Calculated properties

Crystal; Symmetry; Method; Electron mobility calculated with full electron–phonon matrix elements [cm² V⁻¹ s⁻¹]
Rb₂ScInO₄ (rubidium scandium indium oxide); Pmma; full matrix elements in PBEsol, on HSE06's bands; 100